| compound | symmetry | method | remark | energy of mixing from Si5Ge3 and Si5C3 in the P-43m structure [meV/atom] |
|---|---|---|---|---|
| Si5GeC2 | P-42m | DFT (LDA) | doubtful: the cell and its end members may not have kept one structure | 154.9 |